DFT results

At the r2SCAN + Landauer transport level, Co at the Σ5 (210)[001] symmetric tilt grain boundary of Cu (fcc) (dopant on Cu site, 3.5 dopant atoms/nm²) (remark: this method missed its lab check on pure metals' clean boundaries; the solute hardly binds there; the solute's site lies off the boundary plane; the functionals differ widely on the added resistance; what a magnetic solute adds depends strongly on the functional; may not be converged) shows a specific resistance of one spin channel alone (spin up) of 0.297 fΩ m² and a specific resistance of one spin channel alone (spin down) of 0.554 fΩ m².